First-principles data

According to DFT-r2SCAN, orthorhombic Hf$_3$NbNi$_2$ (Fmm2) has a density of states within about 0.2 eV of the Fermi level of 0.882 states/eV per atom.
At the DFT-r2SCAN level, Y2Co4AlGa3 (Amm2) (on the lattice of Y2Rh4AlGa3) shows a density of states within about 0.2 eV of the Fermi level of 0.556 states/eV per atom.
According to HISS, Y4Ge2N (I4/mmm) has a density of states within about 0.2 eV of the Fermi level of 0.627 states/eV per atom.
At the v2-sregTM level, TiPd (P21/m) shows a density of states within about 0.2 eV of the Fermi level of 1.047 states/eV per atom and a mean Fermi velocity of 3.032 10⁵ m/s.